formula	symmetry	system	functional	remark	result	measured
product complex of the gas-phase reaction MoOCl4 + Si(OH)3(Si(OH)3) → MoO(Si(OH)3)Cl3 + SiCl(OH)3	-	singlet; second reactant: a molecular model of an oxygen vacancy, which is an Si-Si bond; surface modeled: silica	ωB97M-V//ωB97X-D3(BJ)	not checked against measurements	H$_{rel}$ (298 K, separated reactants as zero) -180.7 kJ mol⁻¹	-
amorphous SiO$_{2}$ surface with 4.1 OH groups per nm²	-	band of the bend of CH bonded to two C and Hf (mixed with the C-C stretch of CH bonded to two C and Hf; the 4th highest in wavenumber of 6 such; 2 modes per cell) at the reacting site before the step O-H* + (O)2Hf(C5H5)(NMe2)* → (O)3Hf(C5H5)* + HNMe2 (earlier: HfCp(NMe2)3 binds at O-H and loses NMe2 as HNMe2, then the grafted group loses NMe2 as HNMe2 to another O-H), slab model with a cell area of 1.5 nm²	r2SCAN+rVV10	one small patch, and a learned potential made the glass	portion of the band attributable to the stated motion 45 %	-
zinc-blende ZnS	F-43m	Cr on Zn's site, net spin 3 μB at charge +1 and 4 μB at charge 0	HSE06	-	donor level (1+/0) above E$_{v}$ 0.86 eV; donor level (1+/0) below E$_{c}$ 2.51 eV	ZnS (phase not stated): defect level above the valence band 1 eV (for Cr, donor (0/+), substitutional on cation site), defect level above the valence band 1.74 eV (for Cr, donor (0/+), substitutional on cation site)
freestanding (101)-oriented tetragonal HfO$_{2}$ (P42/nmc) thin film with a thickness of 5 cation layers	-	indexed with a = 3.6 Å, b = 3.6 Å, c = 5.2 Å, coverage of 5 H$_{2}$O per 45 Å² on each surface	one-shot HSE06 on r2SCAN+rVV10 orbitals and geometries	the same calculation in r2SCAN+rVV10 missed its lab check; it may have no barrier to the lower form; only metastable	E$_{surf}$ (mean of both faces, relative to the crystal and free H2O at 0 K) -0.38 J/m^2	-
Si-Ge bond breaking by HF$_{2}$⁻(aq) in SiGe modeled as a Si(GeH$_{3}$)(OH)$_{2}$-GeH$_{3}$ cluster	-	2 added explicit waters, c(etchant) = 1 mol/L, along the associative path	r2SCAN-D4/SMD//B3LYP-D4	this method missed its lab check; the change with temperature is unreliable; ωB97M-V's barriers for Ge and SiGe are far above those from measured etch rates	log10(k$_{Eyring}$/s⁻¹) per bond at 80 °C with 1 mol/L etchant 4.7	-
CoSi$_{2}$	#225	O trapped at a vacancy of Si	RPBE on rescaled r2SCAN geometries	not checked against measurements	log₁₀(N$_{vac}$/N$_{host}$) for a trapped O fraction of 0.5 at T = 100 °C -6.2; log₁₀(N$_{vac}$/N$_{host}$) for a trapped O fraction of 0.5 at T = 400 °C -3.3; log₁₀(N$_{vac}$/N$_{host}$) for a trapped O fraction of 0.5 at T = 800 °C -1.9	-
bixbyite In$_{2}$O$_{3}$	#206	Ga-for-In substitution neighboring an Al-for-In substitution (GaIn–AlIn), charge +1, spin 1/2, on the In site with 6 O at a mean 2.18 Å and the In site with 6 O at a mean 2.19 Å, about C1 symmetry, nucleus: O with 1 Al at 1.96 Å and 2 In at 2.22 to 2.35 Å, with the most spin	r2SCAN on HSE06 geometries	-	¹⁷O quadrupolar coupling constant C$_{Q}$ -11.1 MHz; net spin within the atom's Voronoi cell 0.715 electrons	-
HfO$_{4}$Zr	#7	Si-for-Hf substitution neighboring an Al-for-Hf substitution (SiHf–AlHf), polar orthorhombic phase, Hf and Zr in alternate (001) planes, charge -1, atom: O with 1 Si at 1.66 Å, 1 Al at 1.88 Å and 1 Zr at 2.28 Å, 1.7 Å from the defect	r2SCAN	-	net Bader charge on O in the ground state -1.58 e; shift in the QTAIM atomic charge of O from its value in the defect-free crystal -0.26 e	-
Ni interstitial in a-La$_{2}$Hf$_{2}$O$_{7}$	-	q = +3, E$_{F}$ = E$_{g}$/2 above the VBM, average of the lowest-energy sites of all cells	PBEsol on r2SCAN geometries	not checked against measurements; a learned potential made the glass	heat of solution relative to bulk Ni 3.11 eV; solution energy relative to an isolated Ni atom -2.35 eV	-
dissociation of adsorbed CH$_{2}$C(CH$_{2}$)NH into adsorbed CH$_{2}$C(CH$_{2}$)N and H on Ni/Si-terminated NiSi(010) (b < a < c setting)	-	-	harmonic transition-state theory on RPBE//rev-vdW-DF2	-	log10 k$_{f}$(200 °C) in s⁻¹ 2.1; log10 k$_{f}$(300 °C) in s⁻¹ 4.0; log10 k$_{f}$(400 °C) in s⁻¹ 5.3; log10 of the site-normalized backward rate constant in s⁻¹ at unit coverages, 300 °C 4.0	-
α-Al2O3	R-3c	C on Al's site next to Hf on Al's site, charge +1, spin 1/2, about C3 symmetry, nucleus: C with 3 O at 1.39 Å, part of the defect and with the most spin	HSE06	this charge is never the stable one	isotropic ¹³C hyperfine coupling constant 502 MHz; ¹³C anisotropic hyperfine parameter b (A∥ = a + 2b) 76.8 MHz; net spin within the atom's Voronoi cell 0.681 electrons; s-orbital spin population in the atom's PAW sphere 0.077 electrons; integrated p spin density inside the atomic PAW sphere 0.383 electrons	-
amorphous HfO2 between W(110) electrodes with 6.2 more O per nm²	-	Al on W's site (in the electrode's outer plane; nearest its centre are Al at 0.0 Å, O at 1.8 Å and W at 2.6 Å) in a stack	PBEsol on r2SCAN geometries	atoms' shifts narrowly missed their lab check; one small model of the interface; the stack has a lower, rebuilt form	initial-state contribution to the defect-induced W 4f binding-energy shift ΔE$_{B}$ of an individual atom 3.3 Å from the defect center (algebraically lower of 2 distinct shifts at that distance) -0.07 eV; defect-induced W 4f core-level binding energy shift (initial-state approximation, single atom at 3.3 Å from the defect centre, higher-valued of 2 groups there) 0.05 eV; defect-induced Hf 4f BE shift in the initial-state approximation (one atom, 3.3 Å from the defect center) 0.02 eV; defect-induced O 1s BE shift in the initial-state approximation (one atom, 3.8 Å from the defect center) -0.08 eV	-
interstitial oxygen near the SiO$_{2}$/Si(111) heterointerface	-	5.6 Å from interface 2 in a-SiO$_{2}$, bonded to 2 Si for q = 0 and to 2 Si for q = -2	HSE06	one site in one model; one charge is only metastable; the defect moves or rebonds away from this site; its depth differs with its charge; this method missed its lab check; includes rebonding	1D configuration coordinate offset ΔQ, charge states -1/-2 15.7 amu^½ Å	-
amorphous InGaZnO4 (cooled at 3 K/ps)	-	O atom (neighbours Ga at 1.84 Å (which has 4 O), Ga at 1.86 Å (4 O), In at 2.16 Å (5 O)), defect-free, quenched sample 6, 1 eV broadening, energy scale calibrated to ZnO's measured peak	r2SCAN with a full core hole	not checked against measurements; a learned potential made the glass	O K-edge absorption intensity at the top of peak 1 of 3 (as a cross section) 1.14 Mb; peak absorption cross section at the oxygen K edge (2nd peak out of 3) 0.79 Mb; O K-edge XANES intensity at the top of peak 3 of 3 (as a cross section) 0.46 Mb	-
nitrogen-vacancy–hydrogen complex near the interface of Si$_{3}$N$_{4}$-capped polar Al$_{0.25}$Ga$_{0.75}$N	-	within Al$_{0.25}$Ga$_{0.75}$N at 1.4 Å from interface 1, formed by Si$_{3}$N$_{4}$ and the metal-polar (0001) surface of Al$_{0.25}$Ga$_{0.75}$N	HSE06	one site in one model; the passivant doesn't stay bonded at the defect; its depth differs with its charge; not checked against measurements	binding energy of H relative to a free H atom (positive if bound), charge state +3 before and after binding 3.55 eV; binding energy of H relative to a free H atom (positive if bound), charge state +2 before and after binding 4.10 eV; binding energy of H relative to a free H atom (positive if bound), charge state +1 before and after binding 1.85 eV; energy released on binding a free H atom when E$_{F}$ lies at the top of the Al$_{0.25}$Ga$_{0.75}$N valence band 4.00 eV; E$_{b}$ vs. free H atom (E$_{F}$ = E$_{v}$ + E$_{g}$/2 in Al$_{0.25}$Ga$_{0.75}$N, > 0 if bound) 2.79 eV	-
metal-insulator-metal stack of monoclinic (010) ZrO$_{2}$ with (001) TiN electrodes and an additional oxygen dose of 5.5 × 10¹⁴ atoms/cm²	-	Zr atom (bonded to 6 O at 2.07 to 2.33 Å and 1 N at 2.35 Å; bonded to the added N; 3.0 Å into the monoclinic ZrO2(010) from the electrode's outer plane) at N on O's site (0.7 Å outside the electrode's outer plane) in a stack	LAK ΔSCF on r2SCAN geometries	atoms' shifts narrowly missed their lab check; one small model of the interface; includes a wider rearrangement of the stack; atoms move off their sites; without the defect, a final state screened by an electron from the metal, up to 1 eV under the poorly screened one; a final state screened by an electron from the metal, up to 1 eV under the poorly screened one	Zr 3d BE shift vs. the same atom without the defect 0.07 eV	-
the reaction MoOCl3* → MoCl3* + O* on Mo(110) precovered with 10.7 O per nm²	-	1.12 nm² cell	harmonic transition-state theory on rev-vdW-DF2	this method missed its lab check on clean surfaces' barriers; the layer rearranges into a higher form than its reference, and a lower one may exist; an adsorbed state may be short-lived; it may split as it lands; a ligand has nearly left the adsorbed molecule; the layer has a lower arrangement that the search missed; the barrier may be far too high, as the path may not begin at the reactant's lowest pose; only an estimate, as no saddle converged; may be too fast, as any rise to the separated fragments isn't counted	log10 k$_{f}$(200 °C) in s⁻¹ -5.8; log10 k$_{f}$(300 °C) in s⁻¹ -2.6; log10 k$_{f}$(400 °C) in s⁻¹ -0.3	-
AlCTi$_{2}$	#194	Ar trapped at a vacancy of Ti, Ar with 5 Ti and 7 Al neighbors, one Al leaving its site to form the antisite Al_Ti	r2SCAN+rVV10 on rescaled r2SCAN geometries	not checked against measurements; the lone vacancy reconstructs, with one Al atom moved from its own site to a site of Ti	vacancy trapping energy of interstitial argon neglecting zero-point energy (positive when trapping is favorable) 3.89 eV; energy released when the vacancy captures an interstitial Ar atom (positive if exothermic, with r²SCAN zero-point correction) 3.90 eV	-
RuAl	Pm-3m	I trapped at a vacancy of Ru, I next to 7 Ru and 7 Al, one Al atom moved from its own site to a site of Ru	r2SCAN	-	partial charge on iodine from Bader analysis -0.05 e; Bader atomic volume of iodine 17.0 Å³	-
single-layer TiOF$_{2}$ with the NbOI$_{2}$-type structure	-	row-wise antipolar order (alternate rows of unit cells flipped), polar-phase lattice constants	r2SCAN	not checked against measurements; the polar form is unstable	total energy minus that of the polar form -21.00 meV per 8-atom cell	-
a-GaZnO (Ga:Zn = 2:1)	-	O atom (bonded to 2 Ga and 1 Zn; 3.45 Å from the defect) at interstitial H (charge -1; as a hydroxyl; nearest metals Ga at 2.5 Å, Zn at 2.5 Å, Zn at 2.5 Å, Zn at 2.6 Å and Ga at 2.7 Å)	LAK on r2SCAN geometries	such values missed their lab check; a learned potential made the glass; metals trap two of the electrons; includes a lasting rearrangement of the glass	¹⁷O quadrupolar coupling constant C_Q 5.01 MHz	-
O_i near the a-HfO$_{2}$/1L-WS$_{2}$ interface	-	0.3 Å into the monolayer WS2 from interface 1, bonded to 3 Hf at charge +1, bonded to 3 Hf at charge -2	HSE06+D3(BJ)	one site in one model; its depth differs with its charge	total spin magnetisation in charge state -1 1 μ_B; nearest-neighbor distance of the O atom, to Hf, charge state -1 2.152 Å; IAO charge of the O atom, charge state -1 -0.56 e; maximum Hirshfeld spin moment on a single atom (O), charge state -1 0.56 μ_B	-
anatase-phase TiO$_{2}$ in which 1 Sc and 1 V replace Ti atoms in a cell of 16 formula units	-	lowest in energy of the arrangements tried, cell shape and volume relaxed, space group P1, parent anatase cell axes with a ≤ b	r2SCAN+rVV10	this method missed its lab check; the cell is polar, so this may be a frozen ferroelectric's response	soft-mode dielectric strength normalised to the sum over all polar phonons (E ∥ c) 0.40	-
amorphous Ga-Zn oxide (Ga:Zn = 5:1)	-	O atom (bonded to 3 Ga; 2.89 Å from the defect) at an O vacancy (charge +2; the missing O was bonded to 2 Ga and 1 Zn; nearest metals Ga at 2.0 Å, Ga at 2.1 Å, Zn at 2.5 Å, Ga at 3.6 Å and Zn at 3.7 Å)	r2SCAN	not checked against measurements; a learned potential made the glass; without the cell's charged background, about 0.2 eV higher per unit of positive charge; with the core hole its sign may differ	initial-state oxygen 1s core-electron binding energy minus its mean value in the film without defects 0.99 eV; initial-state chemical shift of the O 1s XPS binding energy from the same atom's defect-free value 0.22 eV	-